DFT results

| formula | case | functional | remark | U_eff (q = 0) [eV] |
|---|---|---|---|---|
| H interstitial near the interface of SiO₂ on the (0001) and (000-1) faces of 4H-SiC, model 3 | d = 1.4 Å into a-SiO₂, interface 1 (4H-SiC Si face, (0001)), 1C bonded at charge +1, 1C bonded at charge -1 | TASK | one site in one model; its rebonding leaves an atom further out short of a bond; the same calculation in HSE06 missed its lab check | 0.69 |